Simulation summary

fcc platinum, Ni on a lattice site, 3.7% Ni doping | LAK | electronic density of states near the Fermi level (within about 0.4 eV): 1.509 states/eV per atom